formula	space group	system	method	remark	result
Pb7S5SeTe	Cm	neutral S monovacancy (site 3 of 5), 42-atom simulation cell	optPBE-vdW	-	theoretical widest gap in the density of states around EF 0.457 eV; theoretical HOMO-LUMO energy gap ΔEHL 0.457 eV
SrBiAsO5	P-1	Cl-for-O substitution (site 5 of 5), 1 in every 30 substituted	TPSSh	doubtful	theoretical widest gap in the density of states around EF 1.592 eV